DFT results

1. HgZnSiSe4 [I-4]: HSE06@PBE theoretical largest spacing between adjacent energy levels near the Fermi level 1.925 eV, theoretical energy of the lowest unoccupied state relative to the highest occupied state 1.925 eV
2. ReMoO6 [P4/nmm], Nb(Re), 1/4 substitution: DFT-PBE unit-cell edge length a 5.285 Å, unit-cell edge length c 8.375 Å, average distance from the dopant site to its 6 nearest neighbors 2.057 Å, volume change per atom 6.416 %
3. ε-FeSi [P213], (001) surface, 11.1 Å film: MACE-MPA-0 (machine-learned potential) surface energy γ 2.09 J m-2
4. cubic CdS(110) surface [F-43m], 10.3 Å thin film: DFT-r2SCAN electron affinity (EA) 4.22 eV; vs experimental value: CdS (P63mc): electron affinity 4.5 eV (n-type)
5. GeSe, sheet: HSEsol electron affinity (EA) 3.27 eV
6. In3Se2S [Cm], 2D sheet, 1 ML: PBE+D3(BJ) E_f -0.46 eV per atom
7. Sc3InN4 [R-3m], (11-20) surface, 4.8 Å film: PET-MAD-S 1.6 (machine-learned potential) surface energy γ 2.91 J m-2
8. MoSe2, sheet: DFT-PBEsol mean distance to the closest neighbouring atom 2.525 Å, thickness t measured between outermost atomic centres 3.727 Å, unit-cell edge length a 3.229 Å, unit-cell parameter b 5.897 Å, average nearest-neighbor distance around Se (CN = 3) 2.551 Å
9. ε-InSe [P-6m2], neutral In-on-Se antisite (site 1 of 2), under -2% of biaxial strain in the (0001) plane, 32-atom cell, In-rich: PBE+D3(BJ) defect formation energy 1.55 eV
10. Na3PaF8 [I4/mmm], Sr(Na) (site 1 of 2), 1/6 substitution: B3LYP (remark: doubtful: the k-mesh, or the interpolation on it, may be too coarse) theoretical energy of the lowest unoccupied state relative to the highest occupied state 0.461 eV
11. Ag(111) surface [Fm-3m], 9.6 Å thin film: r²SCAN+rVV10 DOS near EF (about ±0.2 eV) 0.295 states/eV per atom
12. YOI [P4/nmm]: SevenNet-l3i5+D3(BJ) (machine-learned potential) E_f -2.92 eV per atom